First-principles data

Cs2SbOF5 (I4mm) by SevenNet-0 (machine-learned potential) -> cell volume per atom 23.3 Å^3/atom